DFT results

With r²SCAN + SOC, we obtain for Fe4Hf3V (P4/mmm) a magnetic anisotropy constant of 1.04 MJ/m³, a magnetic anisotropy energy of 0.16 meV per magnetic atom, a magnetic anisotropy field of 11 T, a magnetic hardness parameter of 4.90 and a bound on the energy product of 11 kJ/m³.